Simulation summary

| crystal | symmetry | case | functional | result |
|---|---|---|---|---|
| LaNi₃Zn₂ | Cmcm | - | DFT-PBEsol | incompressibility 92 GPa |
| Sc₂AlNbO₇ | Cm | (010) face, film thickness 8.9 Å | vdW-DF3-opt1 | IP 6.62 eV |
| Y5RhAu4 | P4/mmm | (110) surface, 7.5 Å film | DFT-PBEsol | density of states within about 0.2 eV of the Fermi energy 0.764 states/eV per atom |
| Ir₂Si | Pnma | - | MS0 | density of states within about 0.4 eV of the Fermi energy 0.462 states/eV per atom |